Simulation summary

r2SCAN+D3(BJ) gives Nb₂ReTe₆ (space group No. 12) an average distance from the Re site to its 6 nearest neighbors of 2.780 angstrom.